tetragonal ZrO2 [P4_2/nmc, no. 137], cleavage along the (101) plane, tetragonal structure, cut between atomic planes 1.17 Å apart, O-terminated on both sides | r2SCAN meta-GGA | rigid-body separation energy E_sep at a crack opening of 0.15 Å: 0.153 J/m2 | rigid-body separation energy E_sep at a crack opening of 0.3 Å: 0.477 J/m2 | rigid-body separation energy E_sep at a crack opening of 0.39 Å: 0.697 J/m2 | rigid-body separation energy E_sep at a crack opening of 0.45 Å: 0.844 J/m2 | rigid-body separation energy E_sep at a crack opening of 0.6 Å: 1.194 J/m2 | rigid-body separation energy E_sep at a crack opening of 0.8 Å: 1.592 J/m2
cubic NbC [Fm-3m, no. 225], manganese in an interstitial position (Mn_i) | optB86b-vdW on r2SCAN geometries (remark: not checked against measurements) | dissolution energy of Mn, referenced to bulk Mn: 4.80 eV
HfO2 [Pca21], W on Hf's site, charge -2, spin 1, about C1 symmetry, nucleus: W with 6 O at 2.09 to 2.32 Å and 1 Hf at 2.88 Å, part of the defect and with the most spin | DD-PBE0 on HSE06 geometries (remark: transition-metal guests' couplings missed their lab check; this charge is never the stable one; much of the isotropic part may be the PAW potential's error; the PAW potential made test molecules' isotropic parts too large; the electron may be partly the host's own; the orbital term is left out, and may be large; the isotropic part lacks core polarization) | isotropic hyperfine parameter a for ¹⁸³W: -164 MHz
a single Ge adatom on Hf(0001) | RPBE (remark: the same calculation in r2SCAN+rVV10 missed its lab check on barriers; the slab's magnetism may be an artefact) | minimum activation energy for surface diffusion by hopping: 0.284 eV